wurtzite AlAs (P6_3mc), O at the As position by DFT-HSE06 => donor level (0/+) above E_v 1.37 eV, donor level (0/+) below E_c 1.02 eV, acceptor level (-/0) above E_v 1.38 eV, acceptor level (-/0) below E_c 1.01 eV
La3SbS6 (Cmc21), S vacancy, site 8b at 0.16 0.24 0.78 by r²SCAN+rVV10 with HSE06 band edges (remark: further charges may be stable) => transition level (0/2+) above E_v 0.81 eV, transition level (0/2+) below E_c 1.17 eV
orthorhombic MgGeO3 (Pbca), H interstitial by DFT-HSE06 => transition level (-/+) above E_v 4.31 eV, transition level (-/+) below E_c 0.68 eV
orthorhombic AuAgBa4O6 (Cmcm), Au-on-Ba antisite, on the 8g position, fractional coordinates 0.15, 0.93, 0.25 by r²SCAN with HSE06 band edges (remark: further charges may be stable) => donor level (0/+) above E_v 0.32 eV, donor level (0/+) below E_c 2.74 eV, acceptor level (-/0) above E_v 0.81 eV, acceptor level (-/0) below E_c 2.26 eV, transition level (3-/-) above E_v 2.49 eV, transition level (3-/-) below E_c 0.57 eV
cubic Y2O3 (Ia-3), interstitial Ag by DFT-HSE06 (remark: further charges may be stable) => triple donor level (2+/3+) above E_v 0.38 eV, triple donor level (2+/3+) below E_c 5.27 eV, double donor level (+/2+) above E_v 0.83 eV, double donor level (+/2+) below E_c 4.82 eV, transition level (-/+) above E_v 4.80 eV, transition level (-/+) below E_c 0.85 eV
rhombohedral Ru3Ti2As2 (R3m), Te at the As position, position 3a, x/a = 0, y/b = 0, z/c = 0.74 by DFT-HSE06 (remark: further charges may be stable) => donor level (0/+) above E_v 0.89 eV, donor level (0/+) below E_c 0.00 eV
orthorhombic In2CaS4 (Cccm), In-on-S antisite, 8l site at (0.21, 0.93, 0) by r²SCAN with HSE06 band edges (remark: further charges may be stable) => transition level (3-/-) above E_v 2.98 eV, transition level (3-/-) below E_c 0.13 eV
hexagonal CuCaSb (P6_3/mmc), vacant Ca site by r²SCAN with HSE06 band edges => acceptor level (-/0) above E_v 0.01 eV, acceptor level (-/0) below E_c 0.29 eV, double acceptor level (2-/-) above E_v 0.02 eV, double acceptor level (2-/-) below E_c 0.27 eV
GeAt4O12 (P-1), W on At's site, site 2i at 0.49 0.78 0.73 by DD-RSH-CAM => transition level (-/+) above E_v 2.53 eV, transition level (-/+) below E_c 1.57 eV
3R-MoSeS (R3m), Se on Mo's site by DD-RSH-CAM => acceptor level (-/0) above E_v 0.53 eV, acceptor level (-/0) below E_c 0.81 eV, double acceptor level (2-/-) above E_v 1.21 eV, double acceptor level (2-/-) below E_c 0.13 eV
orthorhombic CoMgBO4 (Pnma), N at the O position, 4c site (0.42, 0.25, 0.25) by r²SCAN with HSE06 band edges => donor level (0/+) above E_v 1.28 eV, donor level (0/+) below E_c 3.12 eV, acceptor level (-/0) above E_v 2.88 eV, acceptor level (-/0) below E_c 1.53 eV
monoclinic ZnGaInO4 (P2/m), Hf at the In position adjacent to the F interstitial, ordered alloy structure by PBE0 (remark: Hf_In–F_i(+2) can rearrange into a lower defect; the host may rearrange around Hf_In–F_i(+1); Hf_In–F_i can rearrange into a lower defect) => double donor level (+/2+) above E_v 0.62 eV